Calculated properties

Compound & Space group & System & Method & Remark & Result \\
\hline
an isolated pair of neutral He and V atoms & - & lowest electronic state found, relative to the separate atoms & scalar-relativistic PBE0 & not checked against measurements & interaction energy (0.25 Å apart) 729.7 eV; interaction energy (0.3 Å apart) 489.1 eV; interaction energy (0.35 Å apart) 336.5 eV; interaction energy (0.4 Å apart) 237.6 eV; interaction energy (0.45 Å apart) 172.2 eV; interaction energy (0.5 Å apart) 128.0 eV \\
Mo & Im$\bar{3}$m & F interstitial (F$_{i}$) & RPBE + defect scattering theory & - & residual resistivity in the dilute limit 8.00 μΩ cm per at.% \\
Si & - & pair made of substitutional Zn and the C interstitial (Zn$_{Si}$–C$_{i}$), charge -1, spin 1/2, about C2v symmetry, nucleus: Zn with 1 C at 1.94 Å and 2 Si at 2.29 Å, part of the defect, 1.94 Å from the atom with the most spin & DD-PBE0 on HSE06 geometries & a lower, rearranged state exists; the isotropic part lacks core polarization & isotropic ⁶⁷Zn hyperfine coupling a -17.7 MHz; axial ⁶⁷Zn hyperfine coupling b (A∥ = a + 2b) -2.39 MHz \\
polar orthorhombic (Pca21) Hf$_{0.5}$Zr$_{0.5}$O$_2$ with Ce on 6.25% of the cation sites & - & Hf$_{15}$Zr$_{15}$Ce$_2$O$_{64}$ SQS (one configuration), (111) film strained biaxially by +2%, collective polarization reversal, anions crossing the cation planes, Pbcm-mediated & DFT-LDA & the same calculation in r2SCAN+rVV10 missed its lab check; real films switch at far lower fields & intrinsic coercive field from the path's steepest slope (forward) 16.9 MV/cm; intrinsic coercive field from the path's steepest slope (backward) 17.8 MV/cm \\
amorphous SiO2 with 4.1 OH per nm² & - & reaction OH* + imidazole → N2C3H3* + H2O, 1.45 nm² cell & HSE06-D3(BJ)//r2SCAN+rVV10 & r2SCAN+rVV10 missed its lab check on barriers; one patch of a glass that a learned potential made; the adsorbed and transition states count from slightly different forms of the surface; the reference surface relaxed to a lower form; the slab has a lower form & activation barrier (from the adsorbed state) 2.21 eV \\
InCl$_3$ on the bare rhodium (111) surface & - & coverage 1.01 per nm², reacted: split into InCl (on Rh) and 2 × Cl (on Rh), 2 In-Cl bonds opened & rev-vdW-DF2 & the same calculation in r2SCAN+rVV10 missed its lab check; counts from the monomer, though the vapour can be largely dimers; other products may be lower & reactive adsorption energy from the gas (negative if exothermic) -3.73 eV \\
gaseous GaMe(CF3) & - & name: methyl(trifluoromethyl)gallium & PBE0-D3(BJ)//ωB97X-D3(BJ) & not checked against measurements & vertical ionization energy 8.13 eV; adiabatic ionization energy 6.96 eV; vertical electron affinity 1.24 eV; adiabatic electron affinity 1.74 eV; anion vertical detachment energy 2.15 eV \\
Ru interstitial in a-Ga$_2$O$_3$ & - & E$_F$ halfway between the valence and conduction band edges & PBEsol on r2SCAN geometries & not checked against measurements; a learned potential made the glass & most stable charge state 3 e \\
monolayer MoS2 on a polar monolayer of CuInP2S6 & - & 2×2 on 1×1 cells, the polar layer strained to fit, the polar layer's dipole towards MoS2, which lies on its side with the Cu & optB86b-vdW & not checked against measurements & valence band offset (MoS2's edge minus the polar layer's) 0.066 eV; valence band edge of MoS2 relative to the vacuum below the polar layer -6.488 eV; conduction band offset (MoS2's edge minus the polar layer's) 0.439 eV; conduction band edge of MoS2 relative to the vacuum below the polar layer -4.723 eV \\
gaseous OsCl3⁻ & - & quintet, anion of: osmium trichloride & r2SCAN-D4//ωB97X-D3(BJ) & - & electronic energy of the triplet relative to the quintet 0.29 eV \\
amorphous mixed oxide of indium, gallium and zinc in the atomic proportions 1:3:2 & - & Zn atom (bonded to 4 O at 1.95 to 2.08 Å), sample 3, generated by quenching, no defect introduced & r²SCAN & such values missed their lab check; a learned potential made the glass & quadrupole coupling C_Q of ⁶⁷Zn 8.5 MHz; field-gradient asymmetry η 0.46 \\
bare Ir(111) & - & C atom (bonded to H and 2 C, and to Ir of the surface; C-C 1.48 to 1.52 Å, C-surface Ir 2.12 Å; one of 3 alike) of intact adsorbed CpH, coverage 0.98 per nm² & RPBE ΔSCF on r2SCAN+rVV10 geometries & its lab check passed, but had no case like this & core-level C 1s binding energy (from the Fermi level, calibrated to one measured line) 283.69 eV \\
InP & F$\bar{4}$3m & (111) ISF, at an electron carrier density n$_e$ of 2×10^20 cm^-3 & LDA on r2SCAN geometries & not checked against measurements & fault energy 24.0 mJ/m² \\
the aqueous cleavage of the Ge-Si bond of GeH(GeH3)2-SiH3 (a cluster model of SiGe) by HF2⁻ & - & 3 further explicit waters, etchant at 1 mol/L, an alternative to the lowest path found, direct path with no adduct & ωB97M-V/C-PCM//B3LYP-D4 & this method missed its lab check; ωB97M-V's barriers for Ge and SiGe are far above those from measured etch rates & Gibbs energy barrier at 25 °C (largest rise from the reactants or any minimum reached first) 196.1 kJ/mol \\
gas-phase dissociative ionization e⁻ + MoO2Cl(NEt2) → MoO2Cl + NEt2⁺ (rearranged) + 2 e⁻ & - & - & r2SCAN-D4//ωB97X-D3(BJ) & not checked against measurements & thermochemical threshold energy at 0 K 8.89 eV \\
zinc-blende InAs & F-43m & B on As's site, charge -2, no free-carrier scattering, 1e20 defects/cm³ & r2SCAN + T-matrix and Boltzmann transport & this method missed its lab check on dopants that give free carriers; the defect's scattering is probably a little low; the host's gap nearly or wholly closes in this functional & lattice thermal conductivity at 300 K (free paths limited by boundaries to 20 nm) 2.83 W/(m K); lattice thermal conductivity at 300 K (free paths limited by boundaries to 100 nm) 5.93 W/(m K); lattice thermal conductivity at 300 K (free paths limited by boundaries to 1000 nm) 11.8 W/(m K) \\
bare Ru(0001) & - & Ru atom (in C14H17Ru; bonded to 10 C) of the adsorbed product of the step Ru(EtCp)2 → C14H17Ru* + H* (Ru(EtCp)2 dissociates at a C-H bond of an ethyl's CH3), coverage 0.99 per nm² & RPBE ΔSCF on r2SCAN+rVV10 geometries & its lab check passed, but had no case like this; the product may have lower forms; a charge-transfer final state, so the main line may lie higher; less sure for a transition metal in a compound & core-level Ru 3d5/2 binding energy (from the Fermi level, calibrated to one measured line) 280.32 eV; core-level Ru 3d5/2 binding-energy shift (relative to the substrate's own line) 0.32 eV \\
bare W(110) & - & dicarbonyl(methylcyclopentadienyl)(nitrosyl)molybdenum adsorbed on a full inhibitor layer of butanethiol (bound by BuSH → C4H9* + S* + ½ H2; 2.7 per nm²), 1.48 nm² cell & transition-state theory on r2SCAN+rVV10 & not checked against measurements; with estimated vibrations & Arrhenius activation energy of molecular desorption (250 °C) 0.68 eV; log10 of the prefactor of molecular desorption in s⁻¹ (250 °C) 17.9; log10 of the rate constant of molecular desorption in s⁻¹ (150 °C) 9.7; log10 of the rate constant of molecular desorption in s⁻¹ (250 °C) 11.3; log10 of the rate constant of molecular desorption in s⁻¹ (350 °C) 12.4 \\
Na adatom on a free-standing 1T-ZrS$_2$ monolayer containing a single top-layer S vacancy & - & initial adsorption site, atom arriving from below & r2SCAN+rVV10 & the spin state depends on the k-mesh & Hirshfeld moment of Na 0.00 μB; net spin moment 1 μB \\
Si$_{27}$C$_{18}$O$_{45}$H$_{54}$ supercell representing low-k OSG (SiCOH) with 2 terminal methyls per 3 Si & - & one HCl molecule, saddle point at one cell's diffusion bottleneck, centred 2.34 Å from the closest atom of the pristine glass, with a shortest contact of 1.97 Å (H–H) & r2SCAN+rVV10 & the glass is a bond-switching model; one of the path's saddles is unconfirmed, so the barrier may be too low; a lower path may be missing; the top is approximate, as no saddle converged & Bader charge of the molecule -0.01 e; bond length in the molecule 1.280 Å; largest displacement of an atom of the glass 0.65 Å; strain energy of the glass 0.09 eV \\
the gas-phase dissociative electron attachment e⁻ + BH2(NEt2) → BH(NEt2)⁻ + H & - & - & CCSD(T)//ωB97X-D3(BJ) & not checked against measurements & thermochemical threshold energy at 0 K 4.53 eV \\
Si-doped t-ZrO$_2$ (P42/nmc) with 6.25% cation substitution and 3.12% of O sites vacant, the vacancies left uncompensated & - & no applied stress, one SQS realization with cell contents Zr$_{30}$Si$_2$O$_{62}$ & r2SCAN+rVV10 & - & effective coordination number of Si 4.0; mean bond length of Si 1.673 Å; effective coordination number of Zr 6.4; mean bond length of Zr 2.146 Å; effective coordination number of O 3.0; mean bond length of O 2.081 Å \\
reaction Si(SiH$_3$)F$_3$(g) → SiF$_3$(g) + SiH$_3$(g) & - & - & r2SCAN-D4//ωB97X-D3(BJ) & not checked against measurements & bond dissociation energy at 0 K 3.28 eV \\
amorphous mixed oxide of indium, gallium and zinc in the atomic proportions 2:1:1 & - & In atom (bonded to 5 O; 2.63 Å from the defect) at interstitial H (charge -1; as a hydroxyl; nearest metals In at 2.6 Å, In at 2.7 Å, Zn at 2.8 Å, Ga at 2.8 Å and Zn at 3.2 Å) & r²SCAN & not checked against measurements; a learned potential made the glass; it may ionize in a larger cell; metals trap two of the electrons, and in HSE06 such forms are almost never as stable as charge +1; without the cell's charged background, about 0.2 eV higher per unit of positive charge; with the core hole its sign may differ & initial-state In 1s binding-energy shift (relative to its element's mean in the defect-free film) 0.40 eV; initial-state In 1s binding-energy shift (relative to the same atom without the defect) 0.20 eV \\